(11-20) Pb4SnSe4Te surface (#160), 8.7-Å-thick slab; DFT-PBEsol; CBM depth below vacuum: 3.8 eV
MnFe6 intermetallic (#12); DFT-PBEsol (remark: doubtful); formation energy per atom: 0.1 eV per atom
(110) CsCl-type AlRu surface, 10.5-Å-thick slab; DFT (LDA); mean NN distance: 2.547 Å; film thickness (nucleus to nucleus): 8.351 Å; minimum nearest-neighbour distance: 2.538 Å
NbIr3, (111) film, about 9 Å thick, with Rh for the outermost Ir; WC; electronic density of states near the Fermi level (within about 0.2 eV): 0.856 states/eV per atom
scandium indium nitride (ScInN2) (#166); MACE-MPA-0 (machine-learned potential); Voigt–Reuss–Hill shear modulus: 93.86 GPa; Young's modulus (Voigt–Reuss–Hill average): 235.1 GPa; second-order elastic constant C11: 338.1 GPa; second-order elastic constant C12: 111.2 GPa; second-order elastic constant C13: 72.13 GPa; second-order elastic constant C33: 257.2 GPa
indium tungsten oxide (InWO3) (#221); DFT (r2SCAN) (remark: doubtful); electronic density of states near the Fermi level (within about 0.4 eV): 0.250 states/eV per atom
magnesium vanadium oxide (MgV2O6) (#38), phosphorus replacing oxygen (P_{O}) (1-fold site), sublattice concentration 1/24; DFT-PBEsol; theoretical maximum gap around the Fermi energy: 0.802 eV; theoretical energy gap between occupied and unoccupied states: 0.104 eV
Al2PAs (R3m), neutral Li interstitial, 28-atom cell, from the pure elements; r2SCAN+D3(BJ) (remark: doubtful: it includes the strain energy of another functional's geometry); formation energy E_f: 0.4 eV
Ta2NbSi6 (C222), neutral Nb-on-Ta antisite, 36-atom cell, from the pure elements; r2SCAN+rVV10 (remark: doubtful: it includes the strain energy of another functional's geometry); formation energy E_f: -0.2 eV
Cd3Hg3S3TeSe2 (#157); DFT (r2SCAN); volume per atom: 28 Å³/atom
(001) monoclinic Co3Se4 surface, 10.6-Å-thick slab; PET-OMat-S (machine-learned potential); specific surface energy: 1.0 J/m^2
hexagonal WSi2 (P6222), (0001) surface, 8.8 Å film; hybrid DFT (HSE06); theoretical energy band gap: 0.0 eV [measured: WSi2 (hexagonal, P6222): band gap = 0.4 eV (film, thermal gap from intrinsic region above 800 K, metastable phase, sheet resistivity vs temperature)]
AgReO4 (I41/a), (001) surface, 5.7 Å film; HSE06@PBE; theoretical lowest direct bandgap: 3.885 eV
NaTl intermetallic, thin film exposing the (110) face, about 8 Å thick, with lead in place of the outermost sodium; DFT-PBE (remark: doubtful); electronic density of states near the Fermi level (within about 0.2 eV): 0.486 states/eV per atom
Zn5SeTe4 (#160); Stillinger-Weber (force field) (remark: without LO-TO splitting); maximum zone-center phonon frequency (no LO-TO splitting): 305 1/cm
PtS2 (P-3m1), sheet, 1 layer; HSE03; CBM depth below vacuum: 4.4 eV
B4N2AsP (#1); revPBE+D3(BJ); electronic density of states near the Fermi level (within about 0.4 eV): 0.125 states/eV per atom
tantalum niobium carbide (TaNb3C4) (#221); DFT (LDA); theoretical energy band gap: 0.0 eV
Sn2Si2S4Te3Se, atomically thin sheet; PET-MAD-S 1.6 (machine-learned potential); mixing energy relative to isostructural SnSiS2Se2 and SnSiS2Te2 sheets: -2.001 meV/atom
GeAs5Te9 (#8), distant dopant pair; rVV10; pair binding energy (negative = bound): -0.072 eV
Ga2Al2Sb3As (Cm); DFT (LDA) (remark: doubtful: it includes the strain energy of another functional's geometry); formation energy per atom: -0.2 eV per atom
BaSr3Hg2Bi4 intermetallic (#8); DFT-PBE (remark: doubtful: it includes the strain energy of another functional's geometry); alloy formation enthalpy from the Ibam parent compounds Ba2HgBi2 and Sr2HgBi2: 6.141 meV/atom
LaAgO2 (R-3m), (11-20) surface, 5.7 Å film; PBE+D3; CBM depth below vacuum: 1.6 eV
Sn2Ge2S5Se3, atomically thin sheet; PET-OMat-S+D3(BJ) (machine-learned potential); mixing energy relative to isostructural Sn4S5Se3 and Ge4S5Se3 sheets: 19.06 meV/atom